{"compound": "Y,Mo-codoped polar orthorhombic HfO2 (Pca2₁) with 12.5% Y and 6.25% Mo on the cation sites", "system": "fully relaxed, one Hf26Y4Mo2O64 special quasirandom structure (SQS), single-domain, x_1 along the long axis and x_3 along P, with P referenced to fluorite", "method": "hybrid DFT (HSE06)", "remark": "not checked against measurements", "piezoelectric constant e33 [C/m²]": -1.65, "piezoelectric constant e31 [C/m²]": -2.62, "piezoelectric constant e32 [C/m²]": -1.60, "piezoelectric constant e15 [C/m²]": -0.42, "piezoelectric constant e24 [C/m²]": 0.46}
{"compound": "polar orthorhombic (Pca21) HfO2 with N on 3.12% of the anion sites and H on 3.12% of the anion sites", "system": "stress-free, Hf32O60N2H2 cell, single domain, axis 1 the long one and 3 along the polarization as counted from fluorite", "method": "r2SCAN+rVV10", "remark": "not checked against measurements", "piezoelectric constant e33 [C/m²]": -1.08, "piezoelectric constant e31 [C/m²]": -1.42, "piezoelectric constant e32 [C/m²]": -1.35, "piezoelectric constant e15 [C/m²]": -0.23, "piezoelectric constant e24 [C/m²]": 0.56}
{"compound": "Sr,Ta-codoped polar orthorhombic Hf0.5Zr0.5O2 (Pca2₁) with 6.25% Sr and 12.5% Ta on the cation sites", "system": "fully relaxed, one Hf13Zr13Ta4Sr2O64 special quasirandom structure (SQS), single-domain, x_1 along the long axis and x_3 along P, with P referenced to fluorite", "method": "DFT (LDA)", "remark": "not checked against measurements", "piezoelectric constant e33 [C/m²]": -1.22, "piezoelectric constant e31 [C/m²]": -1.30, "piezoelectric constant e32 [C/m²]": -1.74, "piezoelectric constant e15 [C/m²]": -0.03, "piezoelectric constant e24 [C/m²]": 0.99}
{"compound": "cation–anion codoped Pca2₁ ZrO2 (Sc on 3.12% of cation sites, H on 1.56% of anion sites)", "system": "fully relaxed, one Zr31ScO63H special quasirandom structure (SQS), single-domain, x_1 along the long axis and x_3 along P, with P referenced to fluorite", "method": "r2SCAN+rVV10", "remark": "not checked against measurements", "piezoelectric constant e33 [C/m²]": -1.56, "piezoelectric constant e31 [C/m²]": -1.59, "piezoelectric constant e32 [C/m²]": -1.84, "piezoelectric constant e15 [C/m²]": -0.25, "piezoelectric constant e24 [C/m²]": 0.69}
{"compound": "polar o-Hf0.5Zr0.5O2 with 3.12% of the cations replaced by Zn and 1.56% of the O sites left vacant as compensation", "system": "single-domain (111) epitaxial film at +2% in-plane biaxial strain, single Zr16Hf15ZnO63 SQS, 1 ∥ long axis, 3 ∥ polarization defined relative to the fluorite phase", "method": "DFT-PBEsol", "remark": "not checked against measurements", "piezoelectric constant e33 [C/m²]": -1.20, "piezoelectric constant e31 [C/m²]": -2.22, "piezoelectric constant e32 [C/m²]": -1.75, "piezoelectric constant e15 [C/m²]": -0.32, "piezoelectric constant e24 [C/m²]": 0.73}
{"compound": "Ba,W-codoped polar orthorhombic Hf0.5Zr0.5O2 (Pca2₁) with 3.12% Ba and 3.12% W on the cation sites", "system": "fully relaxed, one Hf15Zr15BaWO64 special quasirandom structure (SQS), single-domain, x_1 along the long axis and x_3 along P, with P referenced to fluorite", "method": "DFT (r2SCAN)", "remark": "not checked against measurements", "piezoelectric constant e33 [C/m²]": -1.89, "piezoelectric constant e31 [C/m²]": -3.31, "piezoelectric constant e32 [C/m²]": -1.96, "piezoelectric constant e15 [C/m²]": -0.47, "piezoelectric constant e24 [C/m²]": 0.69}
{"compound": "polar o-ZrO2 with 6.25% of the cations replaced by Tm and 1.56% of the O sites left vacant as compensation", "system": "fully relaxed, one Zr30Tm2O63 special quasirandom structure (SQS), single-domain, x_1 along the long axis and x_3 along P, with P referenced to fluorite", "method": "hybrid DFT (HSE06)", "remark": "not checked against measurements", "piezoelectric constant e33 [C/m²]": -1.18, "piezoelectric constant e31 [C/m²]": -1.56, "piezoelectric constant e32 [C/m²]": -1.62, "piezoelectric constant e15 [C/m²]": -0.24, "piezoelectric constant e24 [C/m²]": 0.63}
{"compound": "polar o-Hf0.5Zr0.5O2 with 12.5% of the cations replaced by Tm and 3.12% of the O sites left vacant as compensation", "system": "fully relaxed, one Hf14Zr14Tm4O62 special quasirandom structure (SQS), single-domain, x_1 along the long axis and x_3 along P, with P referenced to fluorite", "method": "DFT-PBEsol", "remark": "not checked against measurements; functionals disagree widely", "piezoelectric constant e33 [C/m²]": -0.59}
{"compound": "Sc,W-codoped polar orthorhombic ZrO2 (Pca2₁) with 6.25% Sc and 3.12% W on the cation sites", "system": "fully relaxed, one Zr29Sc2WO64 special quasirandom structure (SQS), single-domain, x_1 along the long axis and x_3 along P, with P referenced to fluorite", "method": "DFT (LDA)", "remark": "not checked against measurements", "piezoelectric constant e33 [C/m²]": -1.82, "piezoelectric constant e31 [C/m²]": -1.44, "piezoelectric constant e32 [C/m²]": -1.75, "piezoelectric constant e15 [C/m²]": -0.22, "piezoelectric constant e24 [C/m²]": 0.77}
{"compound": "wurtzite ZnO with gallium substituted on 12.5% of cation sites and a compensating cation-vacancy concentration of 6.25% of cation sites", "system": "0 GPa, Zn39Ga6O48 quasirandom supercell, single configuration, one polar domain", "method": "DFT (r2SCAN)", "remark": "not checked against measurements", "piezoelectric constant e33 [C/m²]": 1.29, "piezoelectric constant e31 [C/m²]": -0.48, "piezoelectric constant e15 [C/m²]": -0.44, "piezoelectric constant e31,f of a clamped film [C/m²]": -1.13}
{"compound": "polar o-HfO2 with 6.25% of the cations replaced by Mg and 3.12% of the O sites left vacant as compensation", "system": "single-domain (001) epitaxial film at -2% in-plane biaxial strain, single Hf30Mg2O62 SQS, 1 ∥ long axis, 3 ∥ polarization defined relative to the fluorite phase", "method": "DFT (r2SCAN)", "remark": "not checked against measurements", "piezoelectric constant e33 [C/m²]": -0.09, "piezoelectric constant e31 [C/m²]": -0.09, "piezoelectric constant e32 [C/m²]": -1.13, "piezoelectric constant e15 [C/m²]": 0.22, "piezoelectric constant e24 [C/m²]": 0.88}
{"compound": "polar o-ZrO2 with 12.5% of the cations replaced by Y and 3.12% of the O sites left vacant as compensation", "system": "single-domain (001) epitaxial film at 0% in-plane biaxial strain, single Zr28Y4O62 SQS, 1 ∥ long axis, 3 ∥ polarization defined relative to the fluorite phase", "method": "DFT-PBEsol", "remark": "not checked against measurements; a more distorted form of the stress-free polar phase is lower", "piezoelectric constant e33 [C/m²]": -0.97, "piezoelectric constant e31 [C/m²]": -0.25, "piezoelectric constant e32 [C/m²]": -1.13, "piezoelectric constant e15 [C/m²]": 0.02, "piezoelectric constant e24 [C/m²]": 0.81}
{"compound": "Be and Hf co-doped wurtzite GaN (16.7% and 16.7% of cation sites, respectively)", "system": "0 GPa, Ga32Be8Hf8N48 quasirandom supercell, single configuration, one polar domain", "method": "DFT (LDA)", "remark": "not checked against measurements", "piezoelectric constant e33 [C/m²]": 2.07, "piezoelectric constant e31 [C/m²]": -0.61, "piezoelectric constant e15 [C/m²]": -0.24, "piezoelectric constant e31,f of a clamped film [C/m²]": -1.54}
{"compound": "polar o-Hf0.5Zr0.5O2 with 18.8% of the cations replaced by Ho and 4.69% of the O sites left vacant as compensation", "system": "fully relaxed, one Hf13Zr13Ho6O61 special quasirandom structure (SQS), single-domain, x_1 along the long axis and x_3 along P, with P referenced to fluorite", "method": "DFT (r2SCAN)", "remark": "not checked against measurements; the polar phase is strongly distorted; a more distorted form of the stress-free polar phase is lower; functionals disagree widely", "piezoelectric constant e33 [C/m²]": -0.26}
{"compound": "polar orthorhombic (Pca21) ZrO2 with Mg on 6.25% of the cation sites and Nb on 12.5% of the cation sites", "system": "stress-free, one quasi-random Zr26Nb4Mg2O64 cell, single domain, axis 1 the long one and 3 along the polarization as counted from fluorite", "method": "DFT-PBEsol", "remark": "not checked against measurements", "piezoelectric constant e33 [C/m²]": -1.63, "piezoelectric constant e31 [C/m²]": -2.16, "piezoelectric constant e32 [C/m²]": -1.97, "piezoelectric constant e15 [C/m²]": -0.29, "piezoelectric constant e24 [C/m²]": 0.83}
{"compound": "polar o-ZrO2 with 18.8% of the cations replaced by Tb and 4.69% of the O sites left vacant as compensation", "system": "fully relaxed, one Zr26Tb6O61 special quasirandom structure (SQS), single-domain, x_1 along the long axis and x_3 along P, with P referenced to fluorite", "method": "DFT (r2SCAN)", "remark": "not checked against measurements; the polar phase is strongly distorted; a more distorted form of the stress-free polar phase is lower", "piezoelectric constant e33 [C/m²]": -0.19, "piezoelectric constant e31 [C/m²]": 0.08, "piezoelectric constant e32 [C/m²]": -0.43, "piezoelectric constant e15 [C/m²]": 0.15, "piezoelectric constant e24 [C/m²]": 0.77}
{"compound": "Be-substituted wurtzite Zn0.67Mg0.33O (4.17% cation-site substitution)", "system": "0 GPa, Zn30Mg16Be2O48 quasirandom supercell, single configuration, one polar domain", "method": "hybrid DFT (HSE06)", "remark": "not checked against measurements", "piezoelectric constant e33 [C/m²]": 1.31, "piezoelectric constant e31 [C/m²]": -0.58, "piezoelectric constant e15 [C/m²]": -0.42, "piezoelectric constant e31,f of a clamped film [C/m²]": -1.23}
{"compound": "polar orthorhombic (Pca21) Hf0.5Zr0.5O2 with Mg on 3.12% of the cation sites, compensating vacancies on 1.56% of the O sites and uncompensated vacancies on 1.56% of the O sites", "system": "stress-free, one quasi-random Zr16Hf15MgO62 cell, single domain, axis 1 the long one and 3 along the polarization as counted from fluorite", "method": "r2SCAN+rVV10", "remark": "not checked against measurements", "piezoelectric constant e33 [C/m²]": -1.23, "piezoelectric constant e31 [C/m²]": -1.04, "piezoelectric constant e32 [C/m²]": -1.35, "piezoelectric constant e15 [C/m²]": -0.06, "piezoelectric constant e24 [C/m²]": 0.86}
{"compound": "Mg-substituted wurtzite ZnS (33.3% cation-site substitution)", "system": "0 GPa, Zn32Mg16S48 quasirandom supercell, single configuration, one polar domain", "method": "hybrid DFT (HSE06)", "remark": "not checked against measurements", "piezoelectric constant e33 [C/m²]": 0.32, "piezoelectric constant e31 [C/m²]": -0.18, "piezoelectric constant e15 [C/m²]": -0.14, "piezoelectric constant e31,f of a clamped film [C/m²]": -0.29}
{"compound": "wurtzite Zn0.67Mg0.33O with gallium substituted on 4.17% of cation sites and a compensating cation-vacancy concentration of 2.08% of cation sites", "system": "0 GPa, Zn29Mg16Ga2O48 quasirandom supercell, single configuration, one polar domain", "method": "r2SCAN+rVV10", "remark": "not checked against measurements", "piezoelectric constant e33 [C/m²]": 1.52, "piezoelectric constant e31 [C/m²]": -0.67, "piezoelectric constant e15 [C/m²]": -0.46, "piezoelectric constant e31,f of a clamped film [C/m²]": -1.54}
{"compound": "Be and Ge co-doped wurtzite GaN (16.7% and 16.7% of cation sites, respectively)", "system": "0 GPa, Ga32Be8Ge8N48 quasirandom supercell, single configuration, one polar domain", "method": "hybrid DFT (HSE06)", "remark": "not checked against measurements", "piezoelectric constant e33 [C/m²]": 0.60, "piezoelectric constant e31 [C/m²]": -0.28, "piezoelectric constant e15 [C/m²]": -0.19, "piezoelectric constant e31,f of a clamped film [C/m²]": -0.42}
{"compound": "Si,Sn-codoped polar orthorhombic ZrO2 (Pca2₁) with 3.12% Si and 3.12% Sn on the cation sites", "system": "fully relaxed, one Zr30SiSnO64 special quasirandom structure (SQS), single-domain, x_1 along the long axis and x_3 along P, with P referenced to fluorite", "method": "DFT-PBEsol", "remark": "not checked against measurements", "piezoelectric constant e33 [C/m²]": -1.93, "piezoelectric constant e31 [C/m²]": -2.29, "piezoelectric constant e32 [C/m²]": -2.07, "piezoelectric constant e15 [C/m²]": -0.41, "piezoelectric constant e24 [C/m²]": 1.12}
{"compound": "polar orthorhombic (Pca21) HfO2 with La on 12.5% of the cation sites and Mo on 6.25% of the cation sites", "system": "stress-free, one quasi-random Hf26La4Mo2O64 cell, single domain, axis 1 the long one and 3 along the polarization as counted from fluorite", "method": "DFT-PBEsol", "remark": "not checked against measurements", "piezoelectric constant e33 [C/m²]": -1.63, "piezoelectric constant e31 [C/m²]": -2.14, "piezoelectric constant e32 [C/m²]": -1.30, "piezoelectric constant e15 [C/m²]": -0.23, "piezoelectric constant e24 [C/m²]": 0.64}
{"compound": "La,P-codoped polar orthorhombic HfO2 (Pca2₁) with 3.12% La and 3.12% P on the cation sites", "system": "fully relaxed, one Hf30LaPO64 special quasirandom structure (SQS), single-domain, x_1 along the long axis and x_3 along P, with P referenced to fluorite", "method": "DFT (r2SCAN)", "remark": "not checked against measurements", "piezoelectric constant e33 [C/m²]": -1.16, "piezoelectric constant e31 [C/m²]": -2.01, "piezoelectric constant e32 [C/m²]": -1.44, "piezoelectric constant e15 [C/m²]": -0.24, "piezoelectric constant e24 [C/m²]": 0.62}
{"compound": "Mg,Ta-codoped polar orthorhombic Hf0.5Zr0.5O2 (Pca2₁) with 6.25% Mg and 12.5% Ta on the cation sites", "system": "fully relaxed, one Hf13Zr13Ta4Mg2O64 special quasirandom structure (SQS), single-domain, x_1 along the long axis and x_3 along P, with P referenced to fluorite", "method": "r2SCAN+rVV10", "remark": "not checked against measurements", "piezoelectric constant e33 [C/m²]": -1.56, "piezoelectric constant e31 [C/m²]": -2.05, "piezoelectric constant e32 [C/m²]": -1.70, "piezoelectric constant e15 [C/m²]": -0.28, "piezoelectric constant e24 [C/m²]": 0.65}
{"compound": "polar o-ZrO2 with 3.12% of the cations replaced by Zn and 1.56% of the O sites left vacant as compensation", "system": "single-domain (001) epitaxial film at +2% in-plane biaxial strain, single Zr31ZnO63 SQS, 1 ∥ long axis, 3 ∥ polarization defined relative to the fluorite phase", "method": "DFT (r2SCAN)", "remark": "not checked against measurements", "piezoelectric constant e33 [C/m²]": -1.93, "piezoelectric constant e31 [C/m²]": -3.26, "piezoelectric constant e32 [C/m²]": -2.22, "piezoelectric constant e15 [C/m²]": -0.58, "piezoelectric constant e24 [C/m²]": 0.52}